Simulation summary

[r2SCAN] O vacancy near the o-HfO2(100)/a-Al2O3 interface, o-HfO2, 0.1 Å from interface 2, 1×Al + 2×Hf coordination (remark: one site in one model; a metastable level in HSE06; includes a wider rearrangement of the stack; the same calculation in HSE06 missed its lab check): transition level above valence band of orthorhombic HfO2 (-1/-2) = 4.56 eV
[HISS] interstitial hydrogen close to the interface of o-HfO2(100) with amorphous SiO2, d = 6.4 Å from interface 1 into a-SiO2, bonding: 1 O (q = +1), 1 Si (q = -1) (remark: one site in one model; a metastable level in HSE06; the H stays a proton, with its electrons on the stack's own atoms; the same calculation in HSE06 missed its lab check): transition level above valence band of orthorhombic HfO2 (+1/0) = 5.46 eV